We ran HSE06+D3(BJ) on interstitial H near the interface of h-BN on monolayer MoS2 (3.6 Å into the h-BN from interface 2, bonded to 1 N at charge +1, bonded to 2 B at charge -1) (remark: one site in one model; one charge is only metastable; includes a wider rearrangement of the stack; not converged with the cell's size; this method missed its lab check) and found that its thermodynamic charge transition level ε(+1/0) relative to the valence band maximum of monolayer MoS2 is 3.28 eV, its transition level below conduction band of monolayer MoS2 (+1/0) is -1.16 eV, its transition level above valence band of h-BN (+1/0) is 3.69 eV, its transition level below conduction band of h-BN (+1/0) is 1.84 eV, its thermodynamic charge transition level ε(+1/-1) relative to the valence band maximum of monolayer MoS2 is 2.56 eV and its transition level below conduction band of monolayer MoS2 (+1/-1) is -0.44 eV. We ran r²SCAN on Te on Si's site at the Frank partial of interstitial type in Si (Fd-3m) (Burgers vector 1/3⟨111⟩, line along ⟨110⟩, fault plane (111), core structure: 5/7 ring, with every atom fourfold, one defect per 15.4 Å of line) and found that its dNN(Te), bulk, q = +2 is 2.63 Å and its Lowdin charge of Te, bulk defect in charge state +2 is 0.43 e.